1. α-cristobalite SiO2(101) with 4.9 Q³ silanols/nm², Sr atom (bonded to 10 C, and to 2 O of the surface) of intact adsorbed Sr(C5Me5)2, θ = 0.61 nm⁻²: r2SCAN+rVV10 (remark: at best metastable, as a reacted form is lower) shortest bond length Sr-C 2.82 Å, longest bond length Sr-C 3.07 Å, shortest bond length Sr-O (to the surface) 2.79 Å, longest bond length Sr-O (to the surface) 2.97 Å, height above the adsorbate-free surface's top heavy atom 1.9 Å